{"compound": "MgPt3", "space_group": "Cmmm", "method": "r²SCAN", "N(EF) with SOC [per eV per atom]": 0.70, "binding energy per atom relative to free atoms (SOC included) [eV atom⁻¹]": 4.83}
{"compound": "Fe2Pt5Ge", "space_group": "Pbam", "method": "r²SCAN", "N(EF) with SOC [per eV per atom]": 0.59}
{"compound": "Ba6RhS2I3", "space_group": "C2/m", "method": "r2SCAN+rVV10", "N(EF) with SOC [per eV per atom]": 0.43}
{"compound": "W3NiIr4", "space_group": "I4/mmm", "method": "r²SCAN", "N(EF) with SOC [per eV per atom]": 0.52, "binding energy per atom relative to free atoms (SOC included) [eV atom⁻¹]": 6.86}
{"compound": "IrPt2Ga8", "space_group": "C2/m", "method": "r²SCAN", "N(EF) with SOC [per eV per atom]": 0.26}
{"compound": "ScW", "space_group": "P4/nmm", "method": "r²SCAN", "N(EF) with SOC [per eV per atom]": 0.74, "binding energy per atom relative to free atoms (SOC included) [eV atom⁻¹]": 5.65}
{"compound": "Sr2MgReN4", "space_group": "P21/m", "method": "r²SCAN", "N(EF) with SOC [per eV per atom]": 0.16}
{"compound": "Mn3IrSi", "space_group": "P213", "method": "r²SCAN", "N(EF) with SOC [per eV per atom]": 0.43, "binding energy per atom relative to free atoms (SOC included) [eV atom⁻¹]": 4.62}
{"compound": "ordered Hf0.5Zr0.5Ag3", "space_group": "Pmm2", "method": "r²SCAN", "N(EF) with SOC [per eV per atom]": 0.59}
{"compound": "Ni4Sn", "space_group": "Imma", "method": "r²SCAN", "N(EF) with SOC [per eV per atom]": 0.83}
{"compound": "Ti2TaP2", "space_group": "P4/mbm", "method": "r²SCAN", "N(EF) with SOC [per eV per atom]": 0.53, "binding energy per atom relative to free atoms (SOC included) [eV atom⁻¹]": 5.79}
{"compound": "Hf2TaPd", "space_group": "P4/mmm", "method": "r²SCAN", "N(EF) with SOC [per eV per atom]": 0.69}
{"compound": "Ti2PtC", "space_group": "R-3m", "method": "r²SCAN", "N(EF) with SOC [per eV per atom]": 0.57, "binding energy per atom relative to free atoms (SOC included) [eV atom⁻¹]": 6.42}
{"compound": "Y2In3Sn", "space_group": "Pmm2", "method": "r²SCAN", "N(EF) with SOC [per eV per atom]": 0.34}
{"compound": "Y2CuAuSn2", "space_group": "Pm", "method": "r²SCAN", "N(EF) with SOC [per eV per atom]": 0.10}
{"compound": "Ta4NbS8", "space_group": "P63/mmc", "method": "r²SCAN", "N(EF) with SOC [per eV per atom]": 0.29, "binding energy per atom relative to free atoms (SOC included) [eV atom⁻¹]": 5.88}
{"compound": "BaAg2ZnSn", "space_group": "Imm2", "method": "r²SCAN", "N(EF) with SOC [per eV per atom]": 0.32}
{"compound": "Th2Cu4GaSi3", "space_group": "P-4m2", "method": "r²SCAN", "N(EF) with SOC [per eV per atom]": 0.26}
{"compound": "Sc3MgAu2", "space_group": "Pmc21", "method": "r²SCAN", "N(EF) with SOC [per eV per atom]": 0.64}
{"compound": "TiVW", "space_group": "P4/nmm", "method": "r²SCAN", "N(EF) with SOC [per eV per atom]": 1.13, "binding energy per atom relative to free atoms (SOC included) [eV atom⁻¹]": 5.60}
{"compound": "La2AgAu4Ge3", "space_group": "P-4m2", "method": "r²SCAN", "N(EF) with SOC [per eV per atom]": 0.48}
{"compound": "Ti6SiTe2", "space_group": "P-62m", "method": "r²SCAN", "N(EF) with SOC [per eV per atom]": 0.67}
{"compound": "Ni2Rh4IrPt", "space_group": "P4/mmm", "method": "r²SCAN", "N(EF) with SOC [per eV per atom]": 1.20, "binding energy per atom relative to free atoms (SOC included) [eV atom⁻¹]": 5.23}
{"compound": "FeIr", "space_group": "Pnma", "method": "r²SCAN", "N(EF) with SOC [per eV per atom]": 0.75, "binding energy per atom relative to free atoms (SOC included) [eV atom⁻¹]": 5.58}